| Formula | Symmetry | System | Method | Remark | Result |
|---|---|---|---|---|---|
| amorphous phase of In-Ga-Zn-O with 2:1:2 cation stoichiometry | - | O atom (bonded to 4 Zn; 3.86 Å from the defect) at interstitial H (charge -1; as a hydroxyl; nearest metals Zn at 2.4 Å, In at 2.5 Å, Zn at 2.7 Å, Zn at 2.7 Å and In at 2.9 Å) | r²SCAN | such values missed their lab check; a learned potential made the glass; metals trap two of the electrons, and in HSE06 such forms are almost never as stable as charge +1; includes a lasting rearrangement of the glass | NQCC C_Q for ¹⁷O 2.96 MHz; asymmetry parameter of the nuclear quadrupole interaction 0.80 |
| vacancy-compensated Y-doped Pca2₁ HfO2, Y on 6.25% of cation sites and vacancies on 1.56% of O sites | - | cell and ions relaxed to zero stress, single Hf30Y2O63 SQS cell | r2SCAN+rVV10 | - | effective coordination number around Y 6.4; average bond length of Y 2.254 Å; effective coordination number around Hf 6.7; average bond length of Hf 2.129 Å; effective coordination number around O 3.4; average bond length of O 2.133 Å |
| bare Cu(111) surface | - | reaction RuO4 → RuO3* + O* at a full inhibitor layer of 1-hexyne (bound by BuCCH → C6H9* + ½ H2; 6.1 per nm²), in-plane cell area 1.48 nm² | r2SCAN+rVV10 | not checked against measurements; the inhibitors move aside, over an unknown barrier | energy of the adsorbed products relative to the separated reactants -2.07 eV |
| theta-alumina | - | F replacing O (FO), charge 0, spin 1/2, on the O site with 3 Al at a mean 1.79 Å, about Cs symmetry, nucleus: Al with 3 O at 1.75 to 1.81 Å and 1 F at 1.97 Å, with the most spin, mean of 2 alike | HSE06 | this charge is never the stable one; the isotropic part lacks core polarization | ²⁷Al Fermi contact coupling A_iso 526 MHz; ²⁷Al anisotropic hyperfine constant b (A∥ = a + 2b) 27.3 MHz |
| hafnium oxide (HfO2) | #14 | baddeleyite-type, a < b < c setting, β = 100°, isotropic in-plane tensile strain in (001), stress-free along the normal | RPBE | not checked against measurements; the crystal gives way abruptly | theoretical biaxial strength at the first true-stress peak 11.1 GPa; biaxial ε_eng at σ_peak 3.8 % |
| amorphous GaZnO_x (Ga/Zn = 1/5) | - | Zn atom (bonded to 4 O; 3.09 Å from the defect) at interstitial H (charge -1; as a hydroxyl; nearest metals Ga at 2.4 Å, Zn at 2.5 Å, Zn at 2.5 Å, Zn at 2.6 Å and Zn at 3.0 Å) | r²SCAN | not checked against measurements; a learned potential made the glass; it may ionize in a larger cell; metals trap two of the electrons, and in HSE06 such forms are almost never as stable as charge +1; includes a lasting rearrangement of the glass; without the cell's charged background, about 0.2 eV higher per unit of positive charge; with the core hole its sign may differ | initial-state Zn 1s core-level binding energy shift relative to the Zn average in the defect-free film -0.03 eV; Zn 1s binding energy shift in the initial-state approximation, relative to the same atom without the defect 0.39 eV |
| thermal atomic layer deposition of molybdenum on molybdenum (321) by alternating exposures to first Mo((CH3)3CN)2(N(CH3)2)2 and then O2 | - | doses: 10 Pa for 2 s then 100 Pa for 10 s, with 5 s purges | a mean-field microkinetic model on r2SCAN+rVV10//rev-vdW-DF2 (worse than guessing on published processes) | this model missed its lab check; every site acts as a step edge in the model; the model has no sink for the precursor's carbon, so any that stays limits growth; saturation is unsure, as dense layers rebuild the surface; no growth of Mo, with solid MoO2 favoured; that may be false, as this functional puts deposition too far uphill; not yet steady | net growth per cycle (GPC) of Mo at 200 °C 0.00 atoms/nm² |
| Chevrel-phase YMo6Se8 | - | geometry optimized at the r²SCAN level | LAK | - | Sharvin conductance per unit area through the (0001) plane 0.226 ×10¹⁵ S/m²; Sharvin conductance per unit area through the (10-10) plane 0.0894 ×10¹⁵ S/m²; Sharvin conductance per unit area through the (11-20) plane 0.0903 ×10¹⁵ S/m²; Sharvin conductance per unit area through the (10-11) plane 0.146 ×10¹⁵ S/m² |
| aqueous reaction HF + [SiF3(OB(OH)3)]⁻ → SiF4 + [B(OH)4]⁻ | - | 1 M undissociated species in pure water, implicit solvent only | ωB97M-V/C-PCM//B3LYP-D4 | ωB97M-V favors borates' fluorination far too much, to judge by measurements; continuum solvation is poor at so high a charge | ΔG of reaction (25 °C) 27.5 kJ mol⁻¹ |
| gas-phase reaction Ga(thd) → Ga + thd | - | thd: 2,2,6,6-tetramethyl-3,5-heptanedionato | a collision-limit estimate on r2SCAN-D4//PBE0-D3(BJ) | not checked against measurements | upper limit of log10 k∞ (k∞ in s⁻¹) at 200 °C -29.0; upper limit of log10 k∞ (k∞ in s⁻¹) at 300 °C -20.8; upper limit of log10 k∞ (k∞ in s⁻¹) at 400 °C -15.0 |
| gaseous BMe3(NMe3) | - | name: trimethyl(trimethylamine)boron | B2GP-PLYP-D3(BJ)//ωB97X-D3(BJ) | not checked against measurements | vertical ionization energy 9.34 eV; AIE 8.06 eV |
| Lu-substituted wurtzite GaN (33.3% cation-site substitution) | - | cell and ions relaxed to zero stress, single Ga32Lu16N48 SQS cell | GGA-PBEsol | not checked against measurements | √(C33^D/ρ) 5.56 km/s |
| gas-phase EI fragmentation pathway SeCl(NCO) + e⁻ → Se(NCO) + Cl⁺ + 2e⁻ | - | - | PBE0-D3(BJ)//ωB97X-D3(BJ) | not checked against measurements | thermodynamic threshold (T = 0 K) 15.49 eV |
| outward oxygen transport at the (0001)-oriented ruthenium surface | - | O coverage 5.2 atoms/nm² (3 per cell), most weakly bound atom moving from its most stable subsurface site (depth ≤ 2.15 Å) to its most stable surface site, the rest staying adsorbed | r2SCAN+rVV10 + harmonic transition-state theory on rescaled rev-vdW-DF2 geometries and vibrations | not checked against measurements | log10 of the rate coefficient in 1/s at 200 °C 4.8; log10 of the rate coefficient in 1/s at 300 °C 6.3; log10 of the rate coefficient in 1/s at 400 °C 7.3 |
| bare NiAl(110) | - | Cl atom (bonded to Ni and 2 Al of the surface) of reacted SiH3Cl (split into SiH3 (on Ni) and Cl (on Al and Ni)), coverage 1.08 per nm² | r2SCAN+rVV10 | other products may be lower | distance from adsorbate Cl to the bonded surface Ni atom 2.39 Å; minimum Cl–Al bond distance to the substrate 2.46 Å; distance from Cl to the farthest surface Al atom bonded to it 2.50 Å; height h above the top non-H atom of the adsorbate-free slab 1.9 Å |
| bare W(110) surface | - | WCl5 adsorbed on a full inhibitor layer of bis(dimethylamino)dimethylsilane (bound by SiMe2(NMe2)2 → SiC4H12N* + C2H6N*; 1.3 per nm²), 1.48 nm² slab cell, gas phase at 10 Pa | transition-state theory on rev-vdW-DF2//r2SCAN+rVV10 | not checked against measurements; it binds more strongly between the inhibitors; the adsorbed precursor is ionized, so this holds only at about one per cell; with estimated vibrations | log10 of the fractional coverage of physisorbed or chemisorbed intact molecules in equilibrium with the gas at 400 °C, not counting reactions -5.1 |
| the gas-phase reaction Cu(acnac)2 → Cu(acnac) + acnac | - | acnac: 4-methylamino-3-penten-2-onato | a collision-limit estimate on ωB97M(2)//PBE0-D3(BJ) | not checked against measurements | upper limit of log10 k∞ (k∞ in s⁻¹) at 200 °C -7.3; upper limit of log10 k∞ (k∞ in s⁻¹) at 300 °C -2.4; upper limit of log10 k∞ (k∞ in s⁻¹) at 400 °C 1.0 |
| tantalum trialuminide (Al3Ta) | #139 | Ta-site vacancy (VTa), D0_22 structure | PBEsol + transition-state theory with r2SCAN vibrations | the same calculation in r2SCAN missed its lab check on diffusion in compounds; a lower path may exist | log10 of the defect diffusivity in the basal plane in cm²/s at 300 °C -36.5 |
| reaction of TiCl4 with HCOOH to form Ti(HCOO)Cl3 and HCl in the gas phase | - | - | PW6B95-D3(BJ) on a saddle from the learned potential OrbMol-v2 | not checked against measurements; DFT didn't confirm this saddle | electronic energy of the singlet transition state relative to the separated reactants 19.3 kJ mol⁻¹ |
| a-SiO2 (4.1 OH/nm²) | - | reaction O-[C6H15Si]* + MoO2Cl2 → O-MoOCl2(O[C6H15Si])* at a full inhibitor layer of butyl(dimethylamino)dimethylsilane (bound by SiMe2(nBu)(NMe2) + H* → SiC6H15* + C2H7N; 2.1 per nm²), less one molecule per cell,, in-plane cell area 1.45 nm² | rev-vdW-DF2//r2SCAN+rVV10 | not checked against measurements; one patch of a glass that a learned potential made; the slab has a lower form | energy of the adsorbed products relative to the separated reactants -0.39 eV |
| cuprite cuprous oxide | - | As replacing Cu (AsCu) | r2SCAN with HSE06 band edges | a charge may not be stable | 0–0 transition energy for hole capture starting from charge state -1 1.04 eV; Franck–Condon shift for hole capture at charge -1 0.06 eV; free-to-bound emission linewidth at 300 K (hole capture in charge state -1) 0.13 eV |
| gaseous TiCl3(NH3) | - | name: amminetrichlorotitanium | ωB97M-V//ωB97X-D3(BJ) | not checked against measurements; unsure, as CCSD(T) disagrees | vertical ionization energy 8.02 eV; AIE 7.61 eV |
| vacancy-compensated Gd-doped Pca2₁ Hf0.5Zr0.5O2, Gd on 6.25% of cation sites and vacancies on 1.56% of O sites | - | Hf15Zr15Gd2O63 SQS (one configuration), (111) film strained biaxially by +3%, collective polarization reversal, anions crossing the cation planes, Pbcm-mediated | r2SCAN+rVV10 | - | mean anion shift relative to the cation sublattice 0.811 Å; average dynamical charge per anion along the switching path -2.02 e |
| amorphous phase of In-Ga-Zn-O with 2:3:1 cation stoichiometry | - | O atom (bonded to 1 In, 1 Ga and 1 Zn; 3.35 Å from the defect) at an O vacancy holding two H (charge 0; as two H on metals; the missing O was bonded to 1 In and 2 Ga; nearest metals Ga at 1.8 Å, In at 2.1 Å, Ga at 2.5 Å, Zn at 3.3 Å and Ga at 3.4 Å) | r²SCAN | not checked against measurements; a learned potential made the glass; with the core hole its sign may differ | initial-state O 1s core-level binding energy shift relative to the O average in the defect-free film -0.59 eV; O 1s binding energy shift in the initial-state approximation, relative to the same atom without the defect -0.03 eV |